Simulation summary

When Pt₃CuAl₆ in P3m1 is calculated with HSE (remark: doubtful: it includes the strain energy of another functional's geometry), the formation energy is -0.94 eV per atom.

We ran BLYP on the (100) facet of Ir₂Co in C2/m (4.7 Å thick layer) and found that its density of states within about 0.2 eV of the Fermi level is 1.537 states/eV per atom, its spin polarisation near the Fermi level is -15.20 % and its largest spin moment on one atom is 1.310 μB.

When Sr₂FeTaO₆ in P2₁/c is calculated with HSE (remark: not the ground state), the lattice constant a is 5.622 Å, the lattice constant b is 5.606 Å, the lattice constant c is 9.709 Å, the density is 6.763 g/cm³, the mean distance to the nearest neighbour is 2.097 Å and the β of the conventional cell is 125.4 °.

We ran r²SCAN on a neutral O vacancy (next to 1 Ge and 2 Hf) in Hf2SnGeO8 in C2/m (36-atom cell) and found that its theoretical widest gap near the Fermi level is 2.237 eV and its theoretical gap between filled and empty levels is 2.237 eV.

We ran HSE on the point defect v_Mg× (next to 1 Au, 5 La, 4 Mg and 2 Ni) in Mg₄La₂NiAu in Amm2 (supercell size: 32 atoms) and found that its density of states within about 0.4 eV of the Fermi level is 0.526 states/eV per atom.

When AgTlSn2Cl6 in P1 is calculated with GGA-PBEsol, the lattice constant a is 6.707 Å, the lattice constant b is 7.373 Å and the lattice constant c is 7.502 Å.

We ran GGA-PBEsol on the point defect v_Ga× (site 3 of 3) in Ga₇Te₁₀ in R32 (supercell of 34 atoms, under gallium-rich conditions) and found that its formation energy is 1.64 eV.

When the (010) facet of beta-rubidium silanide (13.4 Å thick layer) is calculated with LDA, the ionization potential is 4.06 eV.

When a vanadium-for-copper substitution in chalcostibite copper antimony disulfide (1 out of 8) is calculated with N12 (remark: doubtful: it includes the strain energy of another functional's geometry), the substitution energy is 0.79 eV.

We ran r2SCAN+rVV10 on the (010) facet of CuAlSeTe in Cc (16.3 Å thick layer) (remark: doubtful: it includes the strain energy of another functional's geometry) and found that its surface energy is 0.54 J/m².

We ran r2SCAN+rVV10 on Sr₅Pb₃O₈ in Imm2 and found that its formation energy is -2.38 eV per atom.

When Sn₅SiN₈ in R-3m is calculated with HSE, the hole mass (harmonic mean over directions) is 0.762 m_e and the energy of mixing from Si3N4 and Sn3N4 in the Fd-3m structure is 93.47 meV/atom.

When the point defect Al_Pt in MoPtNi₂ in Pnma (1 out of 8) is calculated with N12 (remark: doubtful: it includes the strain energy of another functional's geometry), the substitution energy is 0.07 eV.

We ran r2SCAN+rVV10 on a freestanding sheet of Sn₂PtSe₆ in P-31m (thickness 1 layer) and found that its mean distance to the nearest neighbour is 2.554 Å, its height between the outermost atoms is 2.984 Å and its lattice constant a is 6.522 Å.

When a freestanding sheet of Hf₃ZrS₂Se₆ in Pm (thickness 1 layer) is calculated with rVV10, the electron affinity is 5.18 eV.

We ran LDA on the point defect Gaᵢ× in YGa₆ in P4/nbm (supercell of 28 atoms, under gallium-rich conditions) (remark: doubtful: it includes the strain energy of another functional's geometry) and found that its formation energy is 0.78 eV.